{"formula": "(101) surface of α-cristobalite SiO2 with an areal chlorine density of 4.9 nm⁻²", "case": "butanethiol adsorbed, at a gas pressure of 10 Pa, in a 1.63 nm² simulation cell", "xc": "transition-state theory on HSE06-D3(BJ)//r2SCAN+rVV10", "remark": "not checked against measurements", "log10 of the fractional coverage of physisorbed or chemisorbed intact molecules in equilibrium with the gas at 250 °C, not counting reactions": -8.9}